Calculations on the manganese palladium telluride MnPdTe2 (space group R3m) with r2SCAN+rVV10 yield a N(E_F) of 0.41 per eV per atom.
Calculations on the Au-Zn-Ga compound Au4Zn8Ga (space group Pmm2) with DFT-r2SCAN yield a N(E_F) of 0.26 per eV per atom.
With DFT-r2SCAN, we obtain for the Zr-Pd-Pt compound ZrPd6Pt2 (space group P42/mnm) a N(E_F) of 0.97 per eV per atom.
Calculations on the Sc-Ti-Zn compound ScTi3Zn4 (space group P4/mmm) with DFT-r2SCAN yield a N(E_F) of 0.33 per eV per atom.
With DFT-r2SCAN, we obtain for Sc3PdSn3 (space group C2/m) a N(E_F) of 0.46 per eV per atom.
With DFT-r2SCAN, we obtain for Mn2NiN (space group P63/mmc) a N(E_F) of 0.49 per eV per atom.
Calculations on the calcium chromium sulfide CaCr4S8 (space group R-3m) with DFT-r2SCAN yield a N(E_F) of 0.45 per eV per atom.
With r2SCAN+rVV10, we obtain for the Sr-Ca-Pt compound Sr2CaPt (space group Cmcm) a N(E_F) of 0.44 per eV per atom.
Calculations on the sodium vanadium bromide NaV3Br8 (space group R-3m) with r2SCAN+U+rVV10 yield a N(E_F) of 0.34 per eV per atom.
With DFT-r2SCAN, we obtain for the Sr-Zn-Ga compound Sr2ZnGa5 (space group Cmcm) a N(E_F) of 0.29 per eV per atom.
With DFT-r2SCAN, we obtain for the Mg-Zn-Ga compound MgZn3Ga (space group P21/m) a N(E_F) of 0.22 per eV per atom.
With r2SCAN+U, we obtain for LaW9O28 (space group P6mm) a N(E_F) of 0.13 per eV per atom.
Calculations on CeYbPo3 (space group Cmcm) with r2SCAN+rVV10 yield a N(E_F) of 1.19 per eV per atom.
With DFT-r2SCAN, we obtain for the Sc-Ir-Zn compound ScIr2Zn (space group P4/mmm) a N(E_F) of 0.30 per eV per atom.
With DFT-r2SCAN, we obtain for the Y-Ag compound Y5Ag (space group P4/mmm) a N(E_F) of 0.97 per eV per atom.
Calculations on the chromium manganese boride CrMnB (space group C2/m) with DFT-r2SCAN yield a N(E_F) of 0.49 per eV per atom.